Simulation summary

Compound & Case & Method & Remark & Result \\
\hline
non-crystalline Ga2O3 & O atom (bonded to 3 Ga; 3.85 Å from the defect) (the higher in coupling of 2 such) at an O vacancy (charge +2; the missing O was bonded to 3 Ga; nearest metals Ga at 1.7 Å, Ga at 2.1 Å, Ga at 2.8 Å, Ga at 3.1 Å and Ga at 3.6 Å) & HSE06 on r2SCAN geometries & such values missed their lab check; a learned potential made the glass; includes a lasting rearrangement of the glass & quadrupole coupling C_Q of ¹⁷O 5.52 MHz \\
amorphous In-Ga-O with In:Ga = 1:5 & O atom (bonded to 1 In and 3 Ga; to 1 In and 2 Ga without the defect; 3.19 Å from the defect) at interstitial H (charge -1; as a hydroxyl; nearest metals Ga at 2.4 Å, Ga at 2.7 Å, In at 2.7 Å, Ga at 2.8 Å and In at 3.2 Å) & DFT (r2SCAN) & such values missed their lab check; a learned potential made the glass; it may ionize in a larger cell; metals trap two of the electrons, and in HSE06 such forms are almost never as stable as charge +1 & quadrupole coupling C_Q of ¹⁷O 4.75 MHz; field-gradient asymmetry η 0.27 \\
amorphous Ga-Zn-O with Ga:Zn = 1:5 & O atom (bonded to 4 Zn; 2.73 Å from the defect) at interstitial H (charge +1; as a hydroxyl; nearest metals Zn at 2.3 Å, Zn at 2.3 Å, Zn at 2.4 Å, Zn at 2.6 Å and Zn at 2.9 Å) & HSE06 on r2SCAN geometries & such values missed their lab check; a learned potential made the glass; the sign means little, as η is near 1 & quadrupole coupling C_Q of ¹⁷O -2.26 MHz \\
a-InGaZnO (In:Ga:Zn = 2:1:3) & O atom (bonded to 1 In and 3 Zn; 3.39 Å from the defect) at an O vacancy (charge +2; the missing O was bonded to 2 In and 2 Zn; nearest metals In at 2.4 Å, In at 2.4 Å, Zn at 2.6 Å, Zn at 3.4 Å and Zn at 3.5 Å) & LAK on r2SCAN geometries & such values missed their lab check; a learned potential made the glass & quadrupole coupling C_Q of ¹⁷O 1.69 MHz \\
amorphous Ga-Zn-O with Ga:Zn = 2:1 & O atom (bonded to 2 Ga and 1 Zn; 3.26 Å from the defect) at an O vacancy with one H 3.0 Å away (charge -1; as H on metal; the missing O was bonded to 2 Ga and 2 Zn; the metals nearest to the vacant site are Ga at 1.1 Å, Ga at 1.7 Å, Zn at 2.5 Å, Ga at 3.2 Å and Zn at 3.4 Å) & HSE06 on r2SCAN geometries & such values missed their lab check; a learned potential made the glass; metals trap two of the electrons; includes a lasting rearrangement of the glass & quadrupole coupling C_Q of ¹⁷O 6.29 MHz \\
amorphous In-Ga-Zn oxide (In:Ga:Zn = 1:4:1) & O atom (bonded to 2 Ga and 1 Zn; 3.24 Å from the defect) at an O vacancy holding one H (charge -1; as H on metal; the missing O was bonded to 3 Ga; nearest metals Ga at 1.6 Å, Ga at 1.7 Å, Ga at 2.1 Å, Ga at 3.4 Å and Ga at 3.5 Å) & LAK on r2SCAN geometries & such values missed their lab check; a learned potential made the glass; metals trap two of the electrons, and in HSE06 such forms are almost never as stable as charge +1; the sign means little, as η is near 1 & quadrupole coupling C_Q of ¹⁷O 4.95 MHz \\
amorphous In-Zn oxide (In:Zn = 1:3) & O atom (bonded to 3 In; 3.86 Å from the defect) at interstitial H (charge +1; as a hydroxyl; nearest metals Zn at 2.4 Å, Zn at 2.5 Å, Zn at 2.7 Å, In at 2.8 Å and Zn at 3.0 Å) & DFT (r2SCAN) & such values missed their lab check; a learned potential made the glass & quadrupole coupling C_Q of ¹⁷O 4.43 MHz; field-gradient asymmetry η 0.85 \\
amorphous In-Zn-O with In:Zn = 2:1 & O atom (bonded to 4 In; 3.07 Å from the defect) at interstitial H (charge -1; as a hydroxyl; nearest metals Zn at 2.4 Å, Zn at 2.5 Å, In at 2.7 Å, In at 2.8 Å and In at 3.0 Å) & DFT (r2SCAN) & such values missed their lab check; a learned potential made the glass; metals trap two of the electrons, and in HSE06 such forms are almost never as stable as charge +1; includes a lasting rearrangement of the glass & quadrupole coupling C_Q of ¹⁷O -1.71 MHz; field-gradient asymmetry η 0.21 \\
amorphous Ga-Zn-O with Ga:Zn = 5:1 & O atom (bonded to 2 Ga and 2 Zn at 1.83 to 2.22 Å), sample 3, generated by quenching, no defect introduced & DFT (r2SCAN) & such values missed their lab check; a learned potential made the glass; the sign means little, as η is near 1 & quadrupole coupling C_Q of ¹⁷O -3.32 MHz; field-gradient asymmetry η 0.99 \\
a-InGaZnO (In:Ga:Zn = 1:3:2) & O atom (bonded to 3 Ga; 3.50 Å from the defect) at an O vacancy (charge +2; the missing O was bonded to 1 In, 2 Ga and 1 Zn; nearest metals In at 2.1 Å, Zn at 2.3 Å, Ga at 2.4 Å, Ga at 2.4 Å and In at 2.8 Å) & DFT (r2SCAN) & such values missed their lab check; a learned potential made the glass & quadrupole coupling C_Q of ¹⁷O 4.81 MHz; field-gradient asymmetry η 0.39 \\
amorphous In-Ga oxide (In:Ga = 3:1) & O atom (bonded to 2 In and 1 Ga; 2.50 Å from the defect) at interstitial H (charge -1; as a hydroxyl; nearest metals In at 2.5 Å, Ga at 2.7 Å, In at 2.8 Å, In at 2.8 Å and In at 3.1 Å) & LAK on r2SCAN geometries & such values missed their lab check; a learned potential made the glass; metals trap two of the electrons, and in HSE06 such forms are almost never as stable as charge +1 & quadrupole coupling C_Q of ¹⁷O 3.88 MHz \\
amorphous In-Ga-Zn oxide (In:Ga:Zn = 3:2:1) & O atom (bonded to 4 In at 2.09 to 2.30 Å), defect-free, quenched sample 8 & HSE06 on r2SCAN geometries & such values missed their lab check; a learned potential made the glass & quadrupole coupling C_Q of ¹⁷O 2.94 MHz \\
amorphous Ga-Zn oxide (Ga:Zn = 1:2) & O atom (bonded to 4 Zn; 3.87 Å from the defect) at an O vacancy with one H 2.1 Å away (charge +1; as H on metal; the missing O was bonded to 3 Ga; the metals nearest to the vacant site are Ga at 1.9 Å, Ga at 2.2 Å, Ga at 2.4 Å, Zn at 2.6 Å and Zn at 2.7 Å) & DFT (r2SCAN) & such values missed their lab check; a learned potential made the glass & quadrupole coupling C_Q of ¹⁷O 1.13 MHz; field-gradient asymmetry η 0.75 \\
amorphous In-Ga oxide (In:Ga = 2:1) & O atom (bonded to 4 In; 3.27 Å from the defect) at interstitial H (charge +1; as a hydroxyl; nearest metals In at 2.5 Å, Ga at 2.6 Å, In at 2.6 Å, Ga at 2.8 Å and In at 2.8 Å) & DFT (r2SCAN) & such values missed their lab check; a learned potential made the glass & quadrupole coupling C_Q of ¹⁷O 4.10 MHz; field-gradient asymmetry η 0.35 \\
a-InGaZnO (In:Ga:Zn = 1:2:1) & O atom (bonded to 2 Ga and 1 Zn; 3.28 Å from the defect) at an O vacancy with one H 3.3 Å away (charge -1; as H on metal; the missing O was bonded to 2 Ga and 1 Zn; the metals nearest to the vacant site are In at 1.5 Å, Ga at 1.8 Å, Zn at 2.1 Å, In at 3.2 Å and Ga at 3.3 Å) & HSE06 on r2SCAN geometries & such values missed their lab check; a learned potential made the glass; metals trap two of the electrons, and in HSE06 such forms are almost never as stable as charge +1 & quadrupole coupling C_Q of ¹⁷O 5.87 MHz \\
amorphous Ga-Zn-O with Ga:Zn = 1:1 & O atom (bonded to 1 Ga and 3 Zn at 1.84 to 2.26 Å), sample 8, generated by quenching, no defect introduced & HSE06 on r2SCAN geometries & such values missed their lab check; a learned potential made the glass & quadrupole coupling C_Q of ¹⁷O 3.28 MHz \\